Computed values

We ran r2SCAN on manganese niobium oxide (Mn₂Nb₅O₄) [#139] and found that its shear modulus is 139 GPa and its Young's modulus is 351 GPa. We ran r2SCAN on Pt2TiGe [I4/mmm] and found that its formation energy is -0.7 eV/atom.